| Compound | Theory | Result |
|---|---|---|
| NaCl-type tin arsenide | PBEsol, quasi-harmonic to first order | average linear thermal expansion coefficient from 300 to 1000 K calculated with PBEsol 17.2 ppm/°C; PBEsol coefficient of linear thermal expansion (CLTE) at room temperature, averaged over the three axes 16.8 ppm/°C; mode-averaged Grüneisen parameter at room temperature calculated with the PBEsol functional 2.06; isochoric thermal pressure coefficient at room temperature calculated with the PBEsol functional 3.60 MPa/K |
| full-Heusler Fe2VAl | PBEsol, quasi-harmonic to first order | average linear thermal expansion coefficient from 300 to 1000 K calculated with PBEsol 8.3 ppm/°C; PBEsol coefficient of linear thermal expansion (CLTE) at room temperature, averaged over the three axes 7.4 ppm/°C; mode-averaged Grüneisen parameter at room temperature calculated with the PBEsol functional 1.64 |